DFT results

Al5As3S3 (space group Pna21) by r2SCAN+rVV10 → modulus of rigidity (G) 32 GPa, modulus of elasticity 80 GPa